DFT results

At the DD-r2SCAN level, the (Va(Ge) + Bi(Ge)) complex in germanium-I (μ_tot(q = -1) = 2 μB, μ_tot(q = -2) = 1 μB) (remark: the spin is unsure; depends on the cell's size) shows a mass-weighted displacement ΔQ between the charge states (-1/-2) of 1.26 amu^½ Å and a largest displacement of an atom between the charge states (-1/-2) of 0.07 Å.
At the ωB97M-V//ωB97X-D3(BJ) level, gaseous ReO2(NH2) (name: amidodioxorhenium) shows a ground-state spin multiplicity of 1.
According to HSE06 + Boltzmann transport with a constant mean free path, Li2AgIn [F-43m] (r2SCAN structure) (remark: the same calculation in r2SCAN missed its lab check) has an apparent carrier density from the size of the mean Hall coefficient at 295 K of 9.35 ×10²² cm⁻³ and a Hall mobility at 295 K per nm of mean free path of 0.686 cm²/(V s).
According to RPBE ΔSCF on r2SCAN+rVV10 geometries, a surface Ru atom (bonded to 9 Ru, and to N of the adsorbate; level with the adsorbate-free surface's top heavy atom) beside the adsorbed product of the step aniline → NHPh* + H* (aniline dissociates at a bond to H) on clean Ru(0001) (surface coverage 0.99 nm⁻²) (remark: its lab check passed, but had no case like this; the product may have lower forms) has a core-level Ru 3d5/2 binding energy (from the Fermi level, calibrated to one measured line) of 279.89 eV and a core-level Ru 3d5/2 binding-energy shift (relative to the substrate's own line) of -0.11 eV.
According to DFT (LDA), a stack of α-In2Se3-type In2S3 (fourfold side down), α-In2Se3-type In2S3 (fourfold side up) and α-In2Se3-type In2S3 (fourfold side down) (bottom to top) in AbBcA BcAaB AbBcA stacking (stacking listed bottom to top, anions in uppercase) (remark: not checked against measurements) has a calculated band gap of 0.70 eV.
According to ωB97M-V/SMD//B3LYP-D4, the first transition state in the aqueous cleavage of the B-N bond of B(OH)2-NHBH2 (a cluster model of boron nitride) by acid hydrolysis with H3O⁺ (3 further explicit waters, etchant at 1 mol/L, associative path; at this point: B-O forms) has a B-N Wiberg bond order (bond to the leaving group) of 0.88, an intrinsic atomic orbital charge on the central B of 0.89 e, an intrinsic atomic orbital charge on the leaving N of -0.81 e and a B-O Wiberg bond order (forming bond) of 0.31.
According to scalar-relativistic LDA, an isolated Tc⁰–Au⁰ atom pair (head-on impact, CM-frame energies, lowest electronic state obtained) (remark: not checked against measurements) has a distance of closest approach (at 1 eV) of 1.894 Å, a distance of closest approach (at 3 eV) of 1.818 Å, a distance of closest approach (at 10 eV) of 1.661 Å, a distance of closest approach (at 30 eV) of 1.452 Å, a distance of closest approach (at 100 eV) of 1.197 Å and a distance of closest approach (at 300 eV) of 0.967 Å.
According to DFT-r2SCAN, an O vacancy with extra NH, near the a-Al2O3/a-InGaZnO4 interface (a-Al2O3 side of interface 1, d = 0.6 Å) (remark: one site in one model; shallow levels aren't counted; the passivant doesn't stay bonded at the defect) has a stable charge with the Fermi level at the VBM of amorphous InGaZnO4 of 2 e and a stable charge with the Fermi level at the CBM of amorphous InGaZnO4 of 0.00 e.
According to rev-vdW-DF2, atomic Ir adsorbed on Ir(111) (remark: this method missed its lab check) has a formation energy (against Ir(s)) of 1.83 eV.
According to r2SCAN-D4/SMD//B3LYP-D4 with no outer waters, the aqueous conversion of [Ru(C2H5O7P2)(OH)(H2O)3]⁻ (octahedral, doublet, ligand bound by 2 phosphoryl O, protonated at alcohol O and phosphoryl O) to [Ru(C2H4O7P2)(H2O)4]⁻ (octahedral, doublet, ligand bound by 2 phosphoryl O, protonated at alcohol O) (balanced by liquid water; ligand, in any protonation state: 1-hydroxyethane-1,1-diphosphonate) (remark: not checked against measurements) has a standard Gibbs energy change at 25 °C of 11.8 kJ/mol.
According to rev-vdW-DF2//r2SCAN+rVV10, the reaction C6H13S* + H2O → HexSH + OH* at a full inhibitor layer of hexanethiol (bound by HexSH → C6H13S* + ½ H2; 6.1 per nm²) on bare Cu(111) (1.48 nm² cell) (remark: r2SCAN+rVV10 missed its lab check on layers' densities and losses; a higher saddle may lie on the way) has a transition-state energy (relative to the separated reactants) of 1.22 eV and a largest barrier from a minimum on the path itself of 0.79 eV.
At the rev-vdW-DF2 level, Rh(cod)Cp adsorbed on Rh(111) precovered with 5.7 NH per nm² (1.57 nm² cell, cod: 1,5-cyclooctadiene) (remark: this method missed its lab check on clean surfaces; it binds differently on the clean surface) shows a change in adsorption energy from the clean surface (positive if weaker) of 0.50 eV.